- trigonal NiPt2Ti3Ge3 (P3m1): PBEsol average electron effective mass 1.88 m0